First-principles data

HSE run on InSb2S4Cl (C2/m), chlorine on the sulfur site, lattice site 4i, frac. coords [0.29, 0, 0.65] finished: (0/+1) level relative to the valence band maximum = 2.20 eV, donor ionization energy (0/+1) = 0.00 eV
r2SCAN with HSE06 band edges run on Cu2ScGaO4 (P-3m1), vacancy on the gallium sublattice, under the most favorable growth conditions for the defect finished: ΔHf (EF = E_VBM + Eg/2) = 2.80 eV
HSE run on GaAl7N8 (Cm), magnesium-on-gallium substitution (remark: further charges may be stable) finished: ZPL position for electron capture by a center of charge 0 = 4.56 eV, relaxation energy for electron capture in charge state 0 = 0.68 eV, average phonon energy ⟨ħω⟩ for electron trapping at a defect of charge 0 = 75 meV, Huang–Rhys factor S (lower bound, electron capture, q = 0) = 9.0, classical barrier height Eb for radiationless electron capture at defect charge 0 = 5.57 eV, emission peak energy for radiative electron capture in charge state 0 = 3.89 eV
r2SCAN with HSE06 band edges run on AgBi2InS5 (Cmc2_1), vacancy on the sulfur sublattice, 4a position (0, 0.43, 0.93), optimal growth conditions for forming this defect finished: defect formation energy at the valence band maximum (q = +2) = -0.88 eV, defect formation energy at the valence band maximum (q = 0) = 0.74 eV, defect formation energy at the valence band maximum (q = -1) = 2.28 eV, defect formation energy at the valence band maximum (q = -2) = 3.58 eV
r2SCAN with HSE06 band edges run on CuInZrSe3 (Cmcm), vacancy on the selenium sublattice, 8f site at (0, 0.37, 0.05) (remark: further charges may be stable) finished: (0/+2) level relative to the valence band maximum = 0.47 eV, (0/+2) level's depth below the conduction band minimum = 0.32 eV
HSE run on ZrSiO4 (I41/amd), interstitial H next to interstitial H finished: binding energy Eb (isolated defects minus complex) for EF at the VBM = -0.22 eV, binding energy Eb (isolated defects minus complex) for EF at midgap = -0.22 eV, binding energy Eb (isolated defects minus complex) for Fermi level at the host's own trapped electron's level = -0.23 eV, binding energy Eb (isolated defects minus complex) for neutral pair from neutral constituents = 3.69 eV
r²SCAN run on VRhAs (Pnma), (210) surface, ending in As over V finished: surface energy = 1.47 J/m2
r²SCAN run on Y2Ir3Al (R-3m), (0001) surface, ending in Al over Y finished: work function φ = 3.63 eV
HSE run on polar orthorhombic zirconia, interstitial cobalt finished: emission FWHM at 300 K for electron capture in charge state +2 = 0.74 eV
r²SCAN run on potassium molybdate(20-1) slab (C2/m), K termination above O finished: surface energy = 0.25 J/m2
r²SCAN run on YAuAl3 (I4mm), (001) surface, ending in half a plane of Y over Au finished: work function φ = 3.02 eV
r2SCAN with HSE06 band edges run on cadmium tetraphosphide (P2_1/c), nitrogen-on-phosphorus substitution, at (0.26, 0.21, 0.75), Wyckoff 4e, for the growth condition that minimizes the defect's E_f finished: ΔHf (EF = E_VBM + Eg/2) = 1.29 eV
HSE run on ScSiTe3 (P-31m), Sb on Te's site finished: (0/+1) level relative to the valence band maximum = 0.17 eV, donor ionization energy (0/+1) = 1.07 eV, acceptor ionization energy (−1/0) = 0.61 eV, (−1/0) level's depth below the conduction band minimum = 0.63 eV
r²SCAN run on Ba3In4O9 (R32) finished: ΔEf = -2.24 eV per atom
r2SCAN with HSE06 band edges run on Sr2Hf3O8 (C2/m), vacancy on the oxygen sublattice, lattice site 4i, frac. coords [0.4, 0, 0.54] (remark: further charges may be stable) finished: number of unpaired electrons (q = +2) = 0.00, number of unpaired electrons (q = +1) = 1, number of unpaired electrons (q = 0) = 0.00
r2SCAN with HSE06 band edges run on cuspidine (Ca4Si2O7F2), chlorine-on-oxygen substitution, 4e site (0.3, 0.54, 0.84) finished: (−1/+1) level relative to the valence band maximum = 5.14 eV, (−1/+1) level's depth below the conduction band minimum = 1.31 eV
r²SCAN run on ScTaN2(10-10) slab (P6_3/mmc), Ta (out of TaN2) termination above 2 N (out of TaN2) and 2 Sc finished: outward displacement of the outermost Ta atoms relative to the slab centre = -0.24 Å
r²SCAN run on Sc5Bi3S(0001) slab (P6_3/mcm), a half layer of Sc2S termination above Sc3Bi3 finished: mean of the two principal surface stresses (tension positive) = 0.8 N/m
HSE run on Cs2H2SiP4O14(10-1) slab (P-1), H (out of HP) termination above O, Cs, O, P (out of HP) and O, from the bulk band edges finished: EA = 0.28 eV
HSE run on HZO (Pc), aluminum-on-zirconium substitution neighboring a magnesium-on-hafnium substitution, long-range-ordered alloy (remark: the host may rearrange around Al_Zr–Mg_Hf(0); Al_Zr–Mg_Hf can rearrange into a lower defect; the host may rearrange around Al_Zr(+1); the host may rearrange around Mg_Hf(+1); a lower state of Mg_Hf(+1) may be missing) finished: binding energy Eb (isolated defects minus complex) for Fermi level at the host's own trapped hole's level = 0.71 eV
r2SCAN+U run on perovskite KNiF3 (Pm-3m), (110) surface, ending in half a plane of F over KNiF, from the bulk band edges finished: EA = 3.10 eV
r2SCAN with HSE06 band edges run on Cu2InGaO4 (P-3m1), In on Cu's site (remark: further charges may be stable) finished: number of unpaired electrons (q = +2) = 0.00, number of unpaired electrons (q = +1) = 1, number of unpaired electrons (q = 0) = 0.00
r2SCAN+rVV10 with HSE06 band edges run on SrLaAsSe (R3m), interstitial hydrogen, under the most favorable growth conditions for the defect finished: defect formation energy at the valence band maximum (q = +1) = 0.26 eV, defect formation energy at the valence band maximum (q = -1) = 2.49 eV
r2SCAN with HSE06 band edges run on CrVO4-type InPO4 (Cmcm), O vacancy, site 8f at 0 0.25 0.06 (remark: further charges may be stable) finished: ZPL position for electron capture by a center of charge +1 = 2.69 eV, relaxation energy for electron capture in charge state +1 = 1.78 eV, average phonon energy ⟨ħω⟩ for electron trapping at a defect of charge +1 = 61 meV, Huang–Rhys factor S (lower bound, electron capture, q = +1) = 29.1, classical barrier height Eb for radiationless electron capture at defect charge +1 = 0.11 eV, emission peak energy for radiative electron capture in charge state +1 = 0.90 eV